Mo–ring bond cleavage in adsorbed Mo(cyclo[C(CH2CH2)CHCHCHCH]) on Mo(110), giving Mo* and cyclo[C(CH2CH2)CHCHCHCH]*
functional: rev-vdW-DF2
remark: the barrier may be far too high, as the path may not begin at the reactant's lowest pose
Mo-C bond length in the transition state (breaking bond): 2.87 angstrom
imaginary frequency of the transition state (magnitude, rigid slab): 80 cm⁻¹
net atomic Bader charges summed over the adsorbate in the transition state: -1.60 e
ZPE(TS) − ZPE(reactant state): 0.03 eV

rutile cell of 16 TiO2 formula units in which 1 Y and 1 Sb occupy Ti sites, energetically most favorable arrangement found, stress-free monoclinic cell (Cm), referred to ideal rutile axes with a ≤ b
functional: DFT (LDA)
remark: not checked against measurements; the rutile cell can't hold a distortion that may lower it; functionals disagree on how polar it is; the cell is polar, so this may be a frozen ferroelectric's response; undoped rutile TiO2 comes out much too soft; includes local shifts around the defects
point-charge polarization with formal ionic charges: 3.9 μC/cm2

SiH2I on Si-terminated C54 TiSi2(111) with a preadsorbed iodine density of 5.9 × 10¹⁴ atoms/cm², lateral cell area: 1.36 nm²
functional: rev-vdW-DF2
remark: the layer has a lower arrangement that the search missed
shortest bond between an Si atom of the adsorbate and an Si atom of the surface: 2.40 angstrom
maximum Si–H bond distance in the adsorbate: 1.50 angstrom
silicon–iodine bond length in the adsorbate: 2.48 angstrom

monoclinic gallium oxide, C on the O site paired with a vacant O site, 3-fold Ga-coordinated O site (mean distance 1.91 Å) and 4-fold Ga-coordinated O site (mean distance 2.01 Å), total magnetic moment 1 μB for q = -1 and 0 μB for q = -2, metastable configuration for q = -2
functional: DFT-HSE06
remark: one charge is never the lowest (negative U); the host also self-traps holes; such energies were too low in their lab check
vertical PL energy, valence band hole captured by the defect at q = -2: 2.80 eV

reaction HfH(cyclo[CCHCHCHCH])Cl* → HfHCl* + cyclo[CCHCHCHCH]* on Hf/N-terminated HfN(100)
functional: harmonic transition-state theory on optB88-vdW//rev-vdW-DF2
remark: the same calculation in rev-vdW-DF2 missed its lab check on barriers; DFT didn't follow the whole path
decadic logarithm of the forward rate coefficient in s⁻¹ at 200 °C: -7.7
decadic logarithm of the forward rate coefficient in s⁻¹ at 300 °C: -4.1
decadic logarithm of the forward rate coefficient in s⁻¹ at 400 °C: -1.5
lg(k_rev/s⁻¹) at 300 °C, site-normalised, unit coverages: 7.6

amorphous In-Ga oxide (In:Ga = 1:5), O atom (bonded to 1 In and 2 Ga; 3.92 Å from the defect) at an O vacancy (charge 0; the missing O was bonded to 3 Ga; nearest metals Ga at 1.5 Å, Ga at 1.5 Å, Ga at 3.4 Å, Ga at 3.7 Å and Ga at 3.7 Å)
functional: DFT-r2SCAN
remark: not checked against measurements; a learned potential made the glass; includes a lasting rearrangement of the glass; with the core hole its sign may differ
initial-state oxygen 1s core-electron binding energy minus its mean value in the film without defects: 0.28 eV
O 1s binding energy shift in the initial-state approximation, relative to the same atom without the defect: 0.07 eV

aminated m-HfO2(001) (3.8 μ-NH2 nm⁻², 3.8 μ-OH nm⁻²), O atom (bonded to O, and to N of the surface) of intact adsorbed O3, coverage = 0.95/nm2
functional: r2SCAN+rVV10
remark: the surface is metastable, as it has a lower form; at best metastable, as a reacted form is lower; a bond of the surface opens
O-O bond distance: 1.44 angstrom
adsorbate–surface O–N bond length: 1.44 angstrom
height along the surface normal, measured from the adsorbate-free slab's topmost heavy atom: 1.8 angstrom

amorphous In-Ga-O with In:Ga = 1:1, In atom (with a share of the trapped electrons; neighbours O at 2.04, 2.17, 2.22 and 2.44 Å; nearest metal Ga at 2.79 Å; 1.78 Å from the defect) at an O vacancy with one H 4.3 Å away (charge -1; as H on metal; the missing O was bonded to 1 In and 2 Ga; the metals nearest to the vacant site are Ga at 1.6 Å, Ga at 1.7 Å, In at 1.8 Å, Ga at 2.7 Å and Ga at 4.2 Å)
functional: LAK ΔSCF on r2SCAN geometries
remark: not checked against measurements; a learned potential made the glass; metals trap two of the electrons, and in HSE06 such forms are almost never as stable as charge +1; without the cell's charged background, about 0.2 eV higher per unit of positive charge
In 3d chemical shift in binding energy, referenced to the average of all In sites in the defect-free film: -0.52 eV

orthorhombic Au3Hf [Pmmn], cell chosen so that a < b
functional: PBEsol + Boltzmann transport
remark: the same calculation in r2SCAN missed its lab check
ρph along the a axis at 373 K: 25.6 μΩ-cm
electron-phonon resistivity at 373 K along [010]: 16.9 μΩ-cm
ρc(373 K), phonon-limited: 41.6 μΩ-cm
average electrical resistivity over crystal directions at 373 K, phonon scattering only: 24.5 μΩ-cm

the reaction SiH2I2* → SiHI2* + H* on Si-terminated PtSi(011) (axes b < a < c) precovered with 10.1 F per nm², 1.58 nm² cell
functional: harmonic transition-state theory on r2SCAN+rVV10//rev-vdW-DF2
remark: the same calculation in rev-vdW-DF2 missed its lab check on clean surfaces' barriers; the layer has a lower arrangement that the search missed; the surface itself rearranges; counts from the reactant's rearranged layer; the top may be too high, as its layer is in a higher form than the reactant's; may include a further rebuilding of the surface; any barrier to entering the layer is left out
log₁₀ of the reaction probability per gas-surface collision at 300 °C, without blocking by the layer: -3.2

substitutional tantalum on an ruthenium site in a-Ru70Ta30, mean value over the sites sampled
functional: RPBE on r2SCAN geometries
remark: the same calculation in r2SCAN missed its lab check; a learned potential made the glass; only 1 site gave a value; sites were chosen for an easy hop of the host's atom
difference in vacancy-mediated diffusion activation energy from Ru self-diffusion, taken as barrier difference less vacancy binding energy: -0.35 eV

bare W(110), ordered monolayer of the sulfonic acid C18H38O3S (R-SO3H → RSO3* + ½ H2, R = octadecyl), 4.04 molecules per nm², 2 per cell
functional: rev-vdW-DF2
number of gauche defects in the chains: 0 per cell
average number of molecule–surface bonds: 3 per molecule
average distance from the adsorbate's O to the surface W atoms it is bonded to: 2.26 angstrom

AlSb (F-43m) with Cd on 1.56% of the Al sites (2.7×10²⁰ cm⁻³), periodic array of neutral dopants, at the undoped r2SCAN+rVV10 lattice, no spin-orbit coupling
functional: DFT-r2SCAN
remark: the same calculation in HSE06 missed its lab check
computed band gap change of the undoped host at the same hole concentration in a jellium background: 0.009 eV
optical effective mass m*_opt of the dopant-free host with as many holes and a uniform neutralizing background: 0.401 m_0
unscreened plasmon energy of the undoped host at matched hole density in a homogeneous neutralizing background: 0.959 eV

orthorhombic silicon carbodiimide nitride [Aea2], Au on the Si site
functional: DD-RSH-CAM
remark: spin-orbit coupling matters here, and is left out; less sure for a partly filled d or f shell
trap level Et − Ev (2-/-): 3.38 eV
trap depth Ec − Et (2-/-): 4.08 eV
trap level Et − Ev (3-/2-): 4.81 eV
trap depth Ec − Et (3-/2-): 2.65 eV

amorphous In-Zn-O with In:Zn = 1:5, O atom (bonded to 1 In and 3 Zn; 3.05 Å from the defect) at an O vacancy (charge +2; the missing O was bonded to 4 Zn; nearest metals Zn at 2.1 Å, Zn at 2.4 Å, Zn at 2.5 Å, Zn at 3.1 Å and Zn at 3.2 Å)
functional: DFT-r2SCAN
remark: not checked against measurements; a learned potential made the glass; includes a lasting rearrangement of the glass; without the cell's charged background, about 0.2 eV higher per unit of positive charge; with the core hole its sign may differ
initial-state oxygen 1s core-electron binding energy minus its mean value in the film without defects: 0.28 eV
O 1s binding energy shift in the initial-state approximation, relative to the same atom without the defect: 0.23 eV

aqueous reaction H3PO4 + Sc(OH)2(NHScCl2(H2O))(H2O) → ScCl2(OP(O)(OH)2)(H2O) + Sc(OH)2(NH2)(H2O), pure water as a continuum only, non-dissociated solutes at 1 mol/L
functional: LC-ωPBE-D3(BJ)/SMD//B3LYP-D4
remark: checked against only a few measurements
reaction Gibbs energy ΔrG at 25 °C: -74.7 kJ mol⁻¹

bixbyite In2O3 [Ia-3], F on O's site next to a vacancy of In, on the In site with 6 O neighbours at a mean 2.19 Å, net spin 1 μB at charge -1 and 0 μB at charge -2
functional: DFT-HSE06
remark: one charge is never the lowest (negative U); such energies were too low in their lab check
Franck-Condon photoionization energy for electron release from charge -2: 1.93 eV

monoclinic IGZO [P2/m], W on the In site paired with a vacant In site, Ga and Zn ordered in rows, charge -1, spin 1/2, on the In site with 6 O at a mean 2.19 Å and the In site with 6 O at a mean 2.19 Å, about C1 symmetry, nucleus: O with 1 W at 2.03 Å, 1 Zn at 2.03 Å and 2 In at 2.21 to 2.22 Å, 2.03 Å from the atom with the most spin
functional: r2SCAN on HSE06 geometries
remark: sensitive to the k-mesh; in a test radical the isotropic part was over 25% off the all-electron value
isotropic hyperfine parameter a for ¹⁷O: -12.0 MHz
A_dip(¹⁷O) (A∥ = A_iso + 2A_dip): -3.89 MHz

amorphous GeSe2, reaction Ge-Se + H2O → Ge-OH + H-Se of one molecule with one Ge-Se bond, at one 2.36 Å bond picked as typical, with the attacked Ge bonded to 4 Se, and the leaving Se to 2 Ge at an angle of 95° to the bond, in the product
functional: r2SCAN+rVV10
remark: a learned potential made the glass; other bonds change too
leaving-group distance d(Ge–Se_lg) at the attacked Ge: 3.63 angstrom
interatomic distance from the attacked Ge center to the O of the reacting molecule: 1.78 angstrom
distance between the attacking molecule's oxygen and the transferring hydrogen: 2.40 angstrom
distance d(Se–H) between the leaving and transferred atoms: 1.48 angstrom

Al(N(CH3)2) adsorbed on Al/Rh-terminated RhAl(110) precovered with 15.8 Al per nm², lateral cell area: 1.01 nm²
functional: rev-vdW-DF2
remark: the surface itself rearranges
shortest bond between an Al atom of the adsorbate and an Al atom of the surface: 2.57 angstrom
d_min(N–Al), adsorbate N to surface Al: 2.02 angstrom
aluminum–nitrogen bond length in the adsorbate: 2.02 angstrom
carbon–nitrogen bond length in the adsorbate: 1.48 angstrom

hydrogenated amorphous silicon carbide (SiC:H) with 42% H (modelled as Si40C44H60), reaction Si-CH3 + H2S → Si-SH + CH4 of one molecule with one Si-CH3 bond, at one 1.88 Å bond picked as typical, with the attacked Si bonded to 4 C, and the leaving C to 3 H and 1 Si at angles of 106°, 108° and 120° to the bond, at the transition state
functional: r2SCAN+rVV10
remark: the glass is a bond-switching model
net atomic charge on the attacked Si (Bader): 2.68 e
partial charge (Bader) on the leaving C: -0.22 e
net Bader charge on the reacting molecule's S: -0.54 e
partial charge (Bader) on the transferred H: 0.00 e

otherwise H-covered Si(110), reaction PH2* + H* → PH* + H2(g) (elimination from an adsorbed fragment; the group's H leaves with the other site's H) at two bonded surface atoms (Ge-PH2 and Ge-H), 1.25 nm² cell
functional: transition-state theory on r2SCAN+rVV10
remark: not checked against measurements
lg(k/s⁻¹) for passage through the transition state at 400 °C: -1.1
lg(k/s⁻¹) for passage through the transition state at 600 °C: 2.5
lg(k/s⁻¹) for passage through the transition state at 800 °C: 4.7
lg(k/s⁻¹) for passage through the transition state at 1000 °C: 6.2

gaseous SnCl3(hfac), name: trichloro(hexafluoroacetylacetonato)tin
functional: binary-encounter-Bethe (BEB) theory on G0W0 levels//ωB97X-D3(BJ)
remark: this method missed its lab check
maximum total electron ionization cross section σ_max: 29.8 Å²

ferroelectric lithium tantalate, Ca on the Li site
functional: r2SCAN with HSE06 band edges
remark: a further charge may be stable; this method missed its lab check
most positive stable charge state: 1 e
lowest value of q among the stable charge states: 0.00 e